Formula	Symmetry	Case	Functional	Remark	CBM depth below vacuum [eV]	experimental value
InAl2Sb3	P3m1	(11-20) surface, 4.5 Å film	GGA-PBE	-	3.70	-
ordered Hg0.5Zn0.5S	No. 156	(11-20) slab, slab thickness = 7.9 Å	HSE06@PBE	-	4.07	-
In2GaSe3	P1	sheet, 2 layers	DFT-LDA	-	4.75	-
Br1 Cl4 Cs2 I1 Ti1	No. 107	(100) slab, slab thickness = 3.7 Å	r2SCAN meta-GGA	-	4.50	-
O1 Sn1	No. 31	2D sheet, 3-layer slab	HSE06@PBE	-	3.03	O1 Sn1 (P4/nmm): electron affinity 3.8 eV (printed film about 4 nm thick, UPS)
Pb3Sn2S2Se3	R-3m	(11-20) surface, 6.4 Å film	GGA-PBE	-	3.96	-
Mg1 O2 Pb1	No. 99	2D sheet, 4-layer slab	GGA-PBE	doubtful	2.56	-
2H-WTe2	-	2D sheet, 2-layer slab	rev-vdW-DF2	-	3.85	-
ordered Ga0.5Al0.5P	No. 160	(11-20) slab, slab thickness = 7.7 Å	HSE06@PBE	-	4.02	-
PbFCl-type ZrOS	-	(100) slab, slab thickness = 5.4 Å	r2SCAN meta-GGA	-	3.93	-
B1 PbS	-	(110) slab, slab thickness = 4.3 Å	HSE06 hybrid DFT	-	2.82	PbS (Fm-3m): electron affinity 4.6 eV (300 K)
Cd3 S1 Se1 Te1	No. 44	(100) slab, slab thickness = 4.4 Å	GGA-PBEsol	-	3.85	-
BaAg2SnSe4	I222	(001) surface, 8.6 Å film	GGA-PBE	-	4.16	-
Bi1 S1 Sb1 Te2	No. 160	2D sheet, 2-layer slab	PBE+D3(BJ)	doubtful	4.01	-
Al2 As1 Ga1 P2	No. 44	(010) slab, slab thickness = 5.9 Å	GGA-PBEsol	-	5.04	-
N2 Si1 Zn1	No. 156	(11-20) slab, slab thickness = 10.7 Å	GGA-PBE	-	4.09	-
Cd2 S1 Te2 Zn1	No. 8	(010) slab, slab thickness = 4.4 Å	DFT-LDA	-	3.82	-
ordered Si0.5Ge0.5	No. 51	(001) slab, H-passivated thin film, t = 22.2 Å	HSEsol	-	3.63	-
BiSbSe3	R3m	sheet, 3 layers	HSE06 hybrid DFT	doubtful	4.92	-
O2 Pb1 Sn1	No. 99	2D sheet, number of layers: 1	HSE06@PBE	doubtful	1.57	-
Cl1 K1	-	(110) slab, slab thickness = 11.3 Å	r2SCAN meta-GGA	-	0.94	Cl1 K1 (Fm-3m): electron affinity 0.4 eV
Al1 As1	-	(10-10) slab, ~14 Å thick	HSE06 hybrid DFT	-	3.70	-
In3Al2P3As2	R3m	(11-20) surface, 8.2 Å film	GGA-PBEsol	-	4.08	-
Hf1 O2	No. 29	(100) slab, slab thickness = 10.5 Å	revPBE	-	2.64	Hf1 O2 (phase not stated): electron affinity 2.5 eV